Simulation summary

compound; symmetry; system; experiment; functional; remark; result
SrNi2Si2; I4/mmm; -; -; HSE; -; calculated band-gap energy 0.00 eV
CsLiGeF6; P312; -; -; PET-MAD-S 1.6 (machine-learned potential); -; "elastic modulus C44 14.53 GPa; Poisson's ratio νH in the Hill approximation 0.298; longitudinal wave velocity of the polycrystalline aggregate 3.629 km/s; speed of sound (shear waves, polycrystal) 1.946 km/s; Debye characteristic temperature from elastic data 253.6 K"
Mg2ZrGeN4; P2/m; -; -; EV93; -; electron effective mass 0.17 mₑ
chalcopyrite copper gallium telluride; -; +1% uniaxial strain along [110], other dimensions held; unstrained CuGaTe2 (chalcopyrite, I-42d): band gap = 1.23 eV; r²SCAN; -; calculated direct gap Eg,dir 0.672 eV
Ag2MnGeO5; P4/nmm; -; -; PBE+U; -; maximum spin magnetic moment on a single atom 4.030 Bohr magnetons
Ir3TiAl4; P2/m; -; -; GGA-PBEsol; doubtful: it relaxed to a cell whose proportions differ from the given one's by over 8%; atomic volume 14.0 Å³/atom
LaRe2B2; I4/mmm; -; -; PET-OMat-S (machine-learned potential); -; "polycrystalline shear modulus in the Voigt-Reuss-Hill approximation 38.40 GPa; Young's modulus (Voigt–Reuss–Hill average) 102.5 GPa; elastic modulus C11 270.0 GPa; elastic modulus C12 45.96 GPa; elastic modulus C13 43.18 GPa; elastic modulus C33 154.0 GPa"
C14H8CuN6O2; P-1; at 3 GPa; -; r2SCAN+D3(BJ); -; maximum spin magnetic moment on a single atom 0.551 Bohr magnetons
Ti3Pd2PtIn3; P-62m; +2.4% uniaxial strain along [0001]; -; HSE; -; calculated band-gap energy 0.00 eV
C3H5Br5NNb; Pna21; -; -; r2SCAN+rVV10; doubtful; electron effective mass 3.45 mₑ
BaMoO4 (barium molybdate); I4_1/a; at 16 GPa; -; DFT-LDA; -; atomic volume 13.4 Å³/atom
Sc3Hf2ZrRu3Ir3; Imm2; -; -; GGA-PBEsol; -; atomic volume 16.4 Å³/atom